Simulation summary

At the SCAN level, ordered Ga0.5In0.5S (R3m) shows a calculated band gap of 0.8 eV.
According to r2SCAN0, SrAlGaB2O7 (R3) (-3% equibiaxial strain in (0001)) has a calculated band gap of 7.2 eV.